First-principles data

According to r2SCAN + transition-state theory, interstitial H in amorphous In-Zn oxide (In:Zn = 2:1) (mean over samples) (remark: a learned potential made the glass; the activation energy is too high, to judge by measurements) has a log10 of the defect diffusion coefficient in cm²/s for charge state +1 at 100 °C of -18.0, a log10 of the defect diffusion coefficient in cm²/s for charge state +1 at 200 °C of -14.5, a log10 of the defect diffusion coefficient in cm²/s for charge state +1 at 300 °C of -12.2 and a log10 of the defect diffusion coefficient in cm²/s for charge state +1 at 400 °C of -10.6.

According to HSE06 + transition-state theory with r2SCAN prefactors, H at an interstitial site in amorphous In-Ga-Zn oxide (In:Ga:Zn = 4:1:1 at. ratio) (realization no. 7 of the 174-atom cell) (remark: a learned potential made the glass; the activation energy is too high, to judge by measurements; corrected for the glass's own relaxation) has a log10 of the defect diffusion coefficient in cm²/s for charge state +1 at 100 °C of -14.0, a log10 of the defect diffusion coefficient in cm²/s for charge state +1 at 200 °C of -11.5, a log10 of the defect diffusion coefficient in cm²/s for charge state +1 at 300 °C of -9.8 and a log10 of the defect diffusion coefficient in cm²/s for charge state +1 at 400 °C of -8.7.

According to HSE06 + transition-state theory with r2SCAN prefactors, H at an interstitial site in amorphous In-Ga-Zn oxide (In:Ga:Zn = 5:1:6 at. ratio) (sample average) (remark: a learned potential made the glass; the activation energy is too high, to judge by measurements) has a log10 of the defect diffusion coefficient in cm²/s for charge state +1 at 100 °C of -15.5.

According to HSE06 (relaxed in HSE06) + transition-state theory with r2SCAN prefactors, an O vacancy in amorphous In-Zn oxide (In:Zn = 1:2) (156-atom sample no. 1) (remark: a learned potential made the glass; not checked against measurements) has a log10 of the defect diffusion coefficient in cm²/s for charge state +2 at 100 °C of -19.0, a log10 of the defect diffusion coefficient in cm²/s for charge state +2 at 200 °C of -15.2, a log10 of the defect diffusion coefficient in cm²/s for charge state +2 at 300 °C of -12.8 and a log10 of the defect diffusion coefficient in cm²/s for charge state +2 at 400 °C of -11.2.

According to HISS + transition-state theory with r2SCAN prefactors, H at an interstitial site in amorphous In-Hf-Zn oxide (In:Hf:Zn = 3:1:2 at. ratio) (realization no. 3 of the 145-atom cell) (remark: a learned potential made the glass; the activation energy is too high, to judge by measurements on In-Ga-Zn oxides) has a common logarithm of the defect's effective diffusion coefficient in cm² s⁻¹, 100 °C, E_F = E_C, trapping at charge -1 included of -19.5, a common logarithm of the defect's effective diffusion coefficient in cm² s⁻¹, 200 °C, E_F = E_C, trapping at charge -1 included of -15.6, a common logarithm of the defect's effective diffusion coefficient in cm² s⁻¹, 300 °C, E_F = E_C, trapping at charge -1 included of -13.1 and a common logarithm of the defect's effective diffusion coefficient in cm² s⁻¹, 400 °C, E_F = E_C, trapping at charge -1 included of -11.3.

According to HSE06 + transition-state theory with r2SCAN prefactors, a-In-Mg-O (In:Mg = 5:1) containing an H_i defect (realization no. 3 of the 145-atom cell) (remark: a learned potential made the glass; the activation energy is too high, to judge by measurements on In-Ga-Zn oxides) has a log10 of the defect diffusion coefficient in cm²/s for charge state +1 at 100 °C of -18.5, a log10 of the defect diffusion coefficient in cm²/s for charge state +1 at 200 °C of -14.9, a log10 of the defect diffusion coefficient in cm²/s for charge state +1 at 300 °C of -12.5 and a log10 of the defect diffusion coefficient in cm²/s for charge state +1 at 400 °C of -10.8.

At the HSE06 + transition-state theory with r2SCAN prefactors level, a-InGaZnO4 (cooled at 270 K/ps) with interstitial H (realization no. 5 of the 168-atom cell) (remark: a learned potential made the glass; the activation energy is too high, to judge by measurements) shows a log10 of the defect diffusion coefficient in cm²/s for charge state +1 at 100 °C of -14.0, a log10 of the defect diffusion coefficient in cm²/s for charge state +1 at 200 °C of -11.5, a log10 of the defect diffusion coefficient in cm²/s for charge state +1 at 300 °C of -9.9 and a log10 of the defect diffusion coefficient in cm²/s for charge state +1 at 400 °C of -8.8.

At the r2SCAN + transition-state theory level, missing oxygen atom in amorphous Ga-Zn oxide with an Ga-to-Zn atomic ratio of 5:1 (realization no. 4 of the 174-atom cell) (remark: a learned potential made the glass; not checked against measurements; corrected for the glass's own relaxation) shows a common logarithm of the defect's effective diffusion coefficient in cm² s⁻¹, 100 °C, E_F = E_C, trapping at charge 0 included of -31.5.

According to HSE06 + transition-state theory with r2SCAN prefactors, a-Ga-Zn-O (Ga:Zn = 1:2) containing an H_i defect (sample average) (remark: a learned potential made the glass; the activation energy is too high, to judge by measurements) has a log10 of the defect diffusion coefficient in cm²/s for charge state +1 at 100 °C of -18.8 and a log10 of the defect diffusion coefficient in cm²/s for charge state +1 at 200 °C of -15.2.

According to HSE06 (relaxed in HSE06) + transition-state theory with r2SCAN prefactors, a-Sn-Zn-O (Sn:Zn = 1:2) containing an H_i defect (realization no. 2 of the 154-atom cell) (remark: a learned potential made the glass; the activation energy is too high, to judge by measurements on In-Ga-Zn oxides) has a log10 of the defect diffusion coefficient in cm²/s for charge state +1 at 100 °C of -16.0, a log10 of the defect diffusion coefficient in cm²/s for charge state +1 at 200 °C of -12.6, a log10 of the defect diffusion coefficient in cm²/s for charge state +1 at 300 °C of -10.4 and a log10 of the defect diffusion coefficient in cm²/s for charge state +1 at 400 °C of -8.9.

According to HISS + transition-state theory with r2SCAN prefactors, interstitial H in amorphous In-Sn-Zn oxide (In:Sn:Zn = 3:1:2) (145-atom sample no. 6) (remark: a learned potential made the glass; the activation energy is too high, to judge by measurements on In-Ga-Zn oxides) has a log10 of the defect diffusion coefficient in cm²/s for charge state +1 at 100 °C of -17.2, a log10 of the defect diffusion coefficient in cm²/s for charge state +1 at 200 °C of -13.7, a log10 of the defect diffusion coefficient in cm²/s for charge state +1 at 300 °C of -11.5 and a log10 of the defect diffusion coefficient in cm²/s for charge state +1 at 400 °C of -9.9.

According to HSE06 + transition-state theory with r2SCAN prefactors, H at an interstitial site in amorphous In-Sn-Zn oxide (In:Sn:Zn = 4:1:1 at. ratio) (realization no. 2 of the 150-atom cell) (remark: a learned potential made the glass; the activation energy is too high, to judge by measurements on In-Ga-Zn oxides) has a log10 of the defect diffusion coefficient in cm²/s for charge state +1 at 100 °C of -16.7, a log10 of the defect diffusion coefficient in cm²/s for charge state +1 at 200 °C of -13.4, a log10 of the defect diffusion coefficient in cm²/s for charge state +1 at 300 °C of -11.3 and a log10 of the defect diffusion coefficient in cm²/s for charge state +1 at 400 °C of -9.9.

According to DD-PBE0 + transition-state theory with r2SCAN prefactors, interstitial H in amorphous Ga-Zn oxide (Ga:Zn = 2:1) (168-atom sample no. 8) (remark: a learned potential made the glass; the activation energy is too high, to judge by measurements) has a common logarithm of the defect's effective diffusion coefficient in cm² s⁻¹, 300 °C, E_F = E_C, trapping at charge -1 included of -20.8 and a common logarithm of the defect's effective diffusion coefficient in cm² s⁻¹, 400 °C, E_F = E_C, trapping at charge -1 included of -17.9.

According to HSE06 + transition-state theory with r2SCAN prefactors, a-Ga-Zn-O (Ga:Zn = 1:1) containing an H_i defect (realization no. 8 of the 162-atom cell) (remark: a learned potential made the glass; the activation energy is too high, to judge by measurements) has a log10 of the defect diffusion coefficient in cm²/s for charge state +1 at 100 °C of -15.6.

According to DD-PBE0 + transition-state theory with r2SCAN prefactors, H at an interstitial site in amorphous In-Ga-Zn oxide (In:Ga:Zn = 2:1:1 at. ratio) (sample average) (remark: a learned potential made the glass; the activation energy is too high, to judge by measurements) has a common logarithm of the defect's effective diffusion coefficient in cm² s⁻¹, 100 °C, E_F = E_C, trapping at charge -1 included of -18.3 and a common logarithm of the defect's effective diffusion coefficient in cm² s⁻¹, 200 °C, E_F = E_C, trapping at charge -1 included of -14.7.

According to HSE06 (relaxed in HSE06) + transition-state theory with r2SCAN prefactors, H_i in amorphous Ga2O3 (sample average) (remark: a learned potential made the glass; the activation energy is too high, to judge by measurements) has a common logarithm of the defect's effective diffusion coefficient in cm² s⁻¹, 100 °C, E_F = E_C, trapping at charge -1 included of -20.6, a common logarithm of the defect's effective diffusion coefficient in cm² s⁻¹, 200 °C, E_F = E_C, trapping at charge -1 included of -16.5, a common logarithm of the defect's effective diffusion coefficient in cm² s⁻¹, 300 °C, E_F = E_C, trapping at charge -1 included of -13.8 and a common logarithm of the defect's effective diffusion coefficient in cm² s⁻¹, 400 °C, E_F = E_C, trapping at charge -1 included of -12.0.

At the r2SCAN + transition-state theory level, H at an interstitial site in amorphous In-Ga-Zn oxide (In:Ga:Zn = 1:4:1 at. ratio) (realization no. 6 of the 174-atom cell) (remark: a learned potential made the glass; the activation energy is too high, to judge by measurements) shows a common logarithm of the defect's effective diffusion coefficient in cm² s⁻¹, 100 °C, E_F = E_C, trapping at charge -1 included of -18.9, a common logarithm of the defect's effective diffusion coefficient in cm² s⁻¹, 200 °C, E_F = E_C, trapping at charge -1 included of -15.1, a common logarithm of the defect's effective diffusion coefficient in cm² s⁻¹, 300 °C, E_F = E_C, trapping at charge -1 included of -12.6 and a common logarithm of the defect's effective diffusion coefficient in cm² s⁻¹, 400 °C, E_F = E_C, trapping at charge -1 included of -11.0.

At the HSE06 + transition-state theory with r2SCAN prefactors level, H at an interstitial site in amorphous In-W-Zn oxide (In:W:Zn = 3:1:2 at. ratio) (realization no. 2 of the 155-atom cell) (remark: a learned potential made the glass; the activation energy is too high, to judge by measurements on In-Ga-Zn oxides) shows a common logarithm of the defect's effective diffusion coefficient in cm² s⁻¹, 100 °C, E_F = E_C, trapping at charge -1 included of -21.5, a common logarithm of the defect's effective diffusion coefficient in cm² s⁻¹, 200 °C, E_F = E_C, trapping at charge -1 included of -17.1, a common logarithm of the defect's effective diffusion coefficient in cm² s⁻¹, 300 °C, E_F = E_C, trapping at charge -1 included of -14.1 and a common logarithm of the defect's effective diffusion coefficient in cm² s⁻¹, 400 °C, E_F = E_C, trapping at charge -1 included of -12.1.

According to r2SCAN + transition-state theory, missing oxygen atom in amorphous In-Ga oxide with an In-to-Ga atomic ratio of 1:5 (realization no. 7 of the 180-atom cell) (remark: a learned potential made the glass; not checked against measurements) has a log10 of the defect diffusion coefficient in cm²/s for charge state +2 at 100 °C of -20.3, a log10 of the defect diffusion coefficient in cm²/s for charge state +2 at 200 °C of -16.7 and a log10 of the defect diffusion coefficient in cm²/s for charge state +2 at 300 °C of -14.3.

At the HSE06 + transition-state theory with r2SCAN prefactors level, H at an interstitial site in amorphous In-Si-Zn oxide (In:Si:Zn = 3:1:2 at. ratio) (realization no. 4 of the 145-atom cell) (remark: a learned potential made the glass; the activation energy is too high, to judge by measurements on In-Ga-Zn oxides) shows a log10 of the defect diffusion coefficient in cm²/s for charge state +1 at 100 °C of -16.7, a log10 of the defect diffusion coefficient in cm²/s for charge state +1 at 200 °C of -13.4, a log10 of the defect diffusion coefficient in cm²/s for charge state +1 at 300 °C of -11.3 and a log10 of the defect diffusion coefficient in cm²/s for charge state +1 at 400 °C of -9.9.

According to DD-PBE0 + transition-state theory with r2SCAN prefactors, a-In-Zn-O (In:Zn = 5:1) containing an H_i defect (realization no. 4 of the 174-atom cell) (remark: a learned potential made the glass; the activation energy is too high, to judge by measurements) has a log10 of the defect diffusion coefficient in cm²/s for charge state +1 at 100 °C of -18.6 and a log10 of the defect diffusion coefficient in cm²/s for charge state +1 at 200 °C of -15.1.

At the HISS + transition-state theory with r2SCAN prefactors level, interstitial H in amorphous In-Ga oxide (In:Ga = 1:2) (180-atom sample no. 4) (remark: a learned potential made the glass; the activation energy is too high, to judge by measurements) shows a log10 of the defect diffusion coefficient in cm²/s for charge state +1 at 300 °C of -15.5 and a log10 of the defect diffusion coefficient in cm²/s for charge state +1 at 400 °C of -13.4.